Simulation summary

Within a mean-field microkinetic model on optB88-vdW//rev-vdW-DF2 (worse than guessing on published processes), thermal RhSi ALD (first pulse: Rh(C5H5)(CO)2, second pulse: Si2H6, substrate: Si-terminated RhSi(011), prototype: MnP, axes: b < a < c) (doses: 10 Pa for 2 s then 100 Pa for 10 s, with 5 s purges) (remark: this model missed its lab check; the model has no sink for the precursor's carbon, so any that stays limits growth; self-limited growth) is found to have a net GPC (Rh, 400 °C) of 8.2 atoms/nm² and a net GPC (Si, 400 °C) of 11 atoms/nm².

Within a mean-field microkinetic model on optB88-vdW//rev-vdW-DF2 (worse than guessing on published processes), thermal atomic layer deposition of rhodium on Rh(211) from cyclopentadienylbis(ethylene)rhodium(I) with H2 as the co-reactant (doses: 10 Pa for 2 s then 100 Pa for 10 s, with 5 s purges) (remark: this model missed its lab check; every site acts as a step edge in the model; the precursor already loosens a ligand as it lands; the model has no sink for the precursor's carbon, so any that stays limits growth; no growth of Rh; that may be false, as this functional puts deposition too far uphill; not yet steady) is found to have a net GPC (Rh, 100 °C) of 0.00 atoms/nm².